crystal & symmetry & theory & theoretical band-gap energy [eV] \\
\hline
K$_{4}$CoP$_{2}$O$_{8}$ & C2/m & r²SCAN+U & 3.4 \\
Mo$_{4}$YNa$_{5}$O$_{16}$ & I4$_{1}$/a & HSE & 5.4 \\